First-principles data

Task: estimate the PBEsol ΔSCF on r2SCAN+rVV10 geometries result for a surface Hf atom (bonded to 6 O, and to N of the adsorbate; 1.8 Å below the adsorbate-free surface's top heavy atom; one of 2 alike) beside the adsorbed product of the step O-Hf(NEtMe)3* + O3 → O-Hf(NEtMe)2(NMeCHMe-OOOH)* (earlier: Hf(NEtMe)4 binds at O-H and loses NEtMe as HNEtMe) on hydroxylated monoclinic HfO2(-111), with 2.3 terminal OH and 2.3 bridging OH per nm² (coverage 0.76 per nm²) (remark: its lab check passed, but had no case like this; the product may have lower forms; less sure for a transition metal in a compound).
Answer: core-level Hf 4f7/2 binding-energy shift (relative to the substrate's own line) 0.01 eV